Calculated properties

| Formula | Space group | System | Functional | Remark | Result |
|---|---|---|---|---|---|
| Cu2TiSb | P4/mmm | - | PET-OMAD-S (machine-learned potential) | - | volume 15 Å³/atom |
| Ni2HfSi3 | P-4m2 | - | r2SCAN meta-GGA | - | formation energy -0.5 eV/atom |
| Al3NiLa | I-4m2 | - | SevenNet-l3i5 (machine-learned potential) | without LO-TO splitting | highest zone-center phonon 382 cm-1 |
| CoAgB | P4/nmm | - | DFT-LDA | - | formation energy 0.0 eV/atom |
| GeSi2C2Sn | P3m1 | +1.8% shear strain between [1-100] and [11-20] | r2SCAN meta-GGA | - | density of states within about 0.2 eV of the Fermi level 0.121 states/eV per atom; resistivity times mean free path, ρλ (mean over directions) 44.99 10⁻¹⁶ Ω m²; energy relative to the unstrained cell 1.309 meV/atom; shear stress 1.448 GPa |
| MgSr2O2ClBr | I4mm | - | r2SCAN meta-GGA | - | hole mass (harmonic mean over directions) 1.653 m_e |
| Sr2OS | R-3m | - | HSE06 hybrid DFT | doubtful: two programs disagree under PBEsol | formation energy -2.4 eV/atom |
| MgPO3 | R-3 | - | DFT-LDA | - | volume 9 Å³/atom |